Simulation summary

1. atomic H adsorbed on α-quartz SiO2(10-10) with 7.6 vicinal silanols per nm², coverage 0.76 per nm²: r2SCAN+rVV10 (remark: this method missed its lab check) E_ads (negative for stable adsorption) -0.09 eV, adsorption energy using one-half the total energy of free H2 as the zero 2.25 eV